DFT results

[WC] cubic Mo3Ag in Pm-3m, No. 221: E_form = 0.40 eV/atom
[LAK] hexagonal La2O2S in P-3m1, +2.4% biaxial strain in the (0001) plane, other dimensions held: conduction-band effective mass = 1.02 m0
[DFT-PBEsol] wurtzite BP, at 1.5 GPa: volume change = -0.867 %
[DFT-PBEsol] MoP in P-6m2, at 8 GPa: volume change = -3.146 %